Computed values

| Formula | Space group | System | Functional | Lattice thermal conductivity along c at 300 K by the Boltzmann equation in r2SCAN [W/(m K)] |
|---|---|---|---|---|
| ReIrSi3 | Pbcn | temperature: 300 | r2SCAN meta-GGA | 4.88 |